{"formula": "Al₈As₃P₄Sb", "sg": "P3m1, no. 156", "xc": "DFT-HSE06", "computed direct band gap [eV]": 1.178}
{"formula": "CInOY", "sg": "P6₃mc, no. 186", "xc": "DFT-r2SCAN", "computed direct band gap [eV]": 1.440}
{"formula": "Hg₃Sb₄Sc₂", "sg": "P-43m, no. 215", "case": "+2.4% uniaxial strain along [110]", "xc": "DFT-r2SCAN", "computed direct band gap [eV]": 0.675}
{"formula": "C₈H₅ClN₄", "sg": "P-1, no. 2", "case": "+1% biaxial strain in the (001) plane", "xc": "DD-r2SCANH", "computed direct band gap [eV]": 5.431}
{"formula": "TiZr3SSe7", "sg": "P3m1", "case": "+3.6% biaxial strain in the (0001) plane", "xc": "HSEsol", "computed direct band gap [eV]": 0.839}
{"formula": "CsTe₄TlY₂", "sg": "P-6m2, no. 187", "xc": "DSH", "computed direct band gap [eV]": 2.789}
{"formula": "AsCl₃", "sg": "R-3, no. 148", "case": "at 6 GPa", "xc": "B1WC", "computed direct band gap [eV]": 4.447}
{"formula": "Ca₃SSe₂", "sg": "Pm, no. 6", "xc": "DFT-HSE06", "computed direct band gap [eV]": 3.384}
{"formula": "Al₄AsGaN₂P₄", "sg": "Cm, no. 8", "case": "on the lattice of InGaAl4N2P4", "xc": "DD-RSH-CAM", "computed direct band gap [eV]": 1.552}
{"formula": "Cs₈SSeTe₂", "sg": "P2/m, no. 10", "case": "on the lattice of Rb8SeSTe2", "xc": "r2SCAN50", "computed direct band gap [eV]": 4.868}
{"formula": "N₄Na₂TiW", "sg": "I-4, no. 82", "xc": "DFT-PBEsol", "computed direct band gap [eV]": 2.513}
{"formula": "Br₆HfHg₃Se₂", "sg": "P2₁/c, no. 14", "xc": "DFT-HSE06", "computed direct band gap [eV]": 3.076}